We ran transition-state theory on r2SCAN+rVV10 on B2H6 adsorbed on amorphous HfO$_2$ with 6.7 OH/nm² (lateral cell area: 1.19 nm²) (remark: not checked against measurements; one patch of a glass that a learned potential made) and found that its Arrhenius activation energy E$_a$,des for desorption of the intact molecule, T = 250 °C is 0.46 eV, its log10(ν$_{des}$ / s⁻¹) for desorption of the intact molecule at 250 °C is 15.3, its log10 k$_{des}$ (k$_{des}$ in s⁻¹) for desorption of the intact molecule at 150 °C is 9.8, its log10 k$_{des}$ (k$_{des}$ in s⁻¹) for desorption of the intact molecule at 250 °C is 10.8, its log10 k$_{des}$ (k$_{des}$ in s⁻¹) for desorption of the intact molecule at 350 °C is 11.5 and its log10 k$_{des}$ (k$_{des}$ in s⁻¹) for desorption of the intact molecule at 450 °C is 12.0.

We ran transition-state theory on rev-vdW-DF2//r2SCAN+rVV10 on bis(ethylbenzene)molybdenum adsorbed on a full inhibitor layer of aniline (bound by aniline → C6H6N* + ½ H2; 2.7 per nm²), less one molecule per cell, on bare tungsten(110) (lateral cell area: 1.48 nm²) (remark: not checked against measurements; a structure isn't fully relaxed; crowded by its periodic images; with estimated vibrations) and found that its Arrhenius activation energy E$_a$,des for desorption of the intact molecule, T = 250 °C is 0.80 eV, its log10 k$_{des}$ (k$_{des}$ in s⁻¹) for desorption of the intact molecule at 150 °C is 8.9, its log10 k$_{des}$ (k$_{des}$ in s⁻¹) for desorption of the intact molecule at 250 °C is 10.7 and its log10 k$_{des}$ (k$_{des}$ in s⁻¹) for desorption of the intact molecule at 350 °C is 12.0.

We ran transition-state theory on optB88-vdW//r2SCAN+rVV10 on dicarbonyl(cyclopentadienyl)cobalt adsorbed on a full inhibitor layer of acetic acid (bound by AcOH + OH* → C2H3O2* + H2O; 3.4 per nm²) on amorphous SiO$_2$ with 4.1 OH/nm² (lateral cell area: 1.45 nm²) (remark: not checked against measurements; one patch of a glass that a learned potential made; the slab has a lower form; with estimated vibrations) and found that its Arrhenius activation energy E$_a$,des for desorption of the intact molecule, T = 250 °C is 0.71 eV, its log10 k$_{des}$ (k$_{des}$ in s⁻¹) for desorption of the intact molecule at 150 °C is 8.7, its log10 k$_{des}$ (k$_{des}$ in s⁻¹) for desorption of the intact molecule at 250 °C is 10.4 and its log10 k$_{des}$ (k$_{des}$ in s⁻¹) for desorption of the intact molecule at 350 °C is 11.4.

When MoO2Cl2 adsorbed on a full inhibitor layer of 1,3-diisopropylimidazol-2-ylidene (bound by IiPr → C9H15N2* + ½ H2; 1.7 per nm²), less one molecule per cell, on clean (100) surface of TiN (lateral cell area: 1.78 nm²) is calculated with transition-state theory on rev-vdW-DF2//r2SCAN+rVV10 (remark: not checked against measurements; its electronic state is in doubt; with estimated vibrations), the Arrhenius activation energy E$_a$,des for desorption of the intact molecule, T = 400 °C is 4.31 eV, the log10 k$_{des}$ (k$_{des}$ in s⁻¹) for desorption of the intact molecule at 250 °C is -22.5, the log10 k$_{des}$ (k$_{des}$ in s⁻¹) for desorption of the intact molecule at 400 °C is -13.2 and the log10 k$_{des}$ (k$_{des}$ in s⁻¹) for desorption of the intact molecule at 550 °C is -7.3.